DFT results

(101̄0)-oriented Li₆BiTe₂ surface in P3̄m1, No. 164 / r2SCAN+D4 / surface energy: 0.35 J/m²
Ta₂MoTc₂ in Cmmm, No. 65 / DFT (r2SCAN) / bulk modulus: 272 GPa